compound & space group & theory & remark & magnetic moment [μ_B/atom] \\
\hline
KLaCrO$_3$ & Imm2, orthorhombic & hybrid DFT (HSE06) & not the ground state & 0.7 \\
CdMn$_3$Te$_4$ & P$\bar{3}$m1, trigonal & DFT (PBEsol) & not the ground state & 1.4 \\